{"formula": "As2Cr", "sg": "C2/m, No. 12", "case": "uniaxially strained by +1.5% along [001]", "xc": "DFT (r2SCAN)", "d_max from Cr to its first coordination shell [Å]": 2.881, "average lateral strain [%]": -0.326}
{"formula": "V3Cr2W7", "sg": "Immm", "case": "+1.2% biaxial strain in the (100) plane", "xc": "DFT (r2SCAN)", "d_max from Cr to its first coordination shell [Å]": 2.670, "perpendicular strain ε_⊥ along the (100) normal [%]": -1.112}
{"formula": "CrRh", "sg": "Pmma, No. 51", "case": "at p = 4 GPa", "xc": "DFT (r2SCAN)", "d_max from Cr to its first coordination shell [Å]": 2.714, "ΔV/V [%]": -1.377}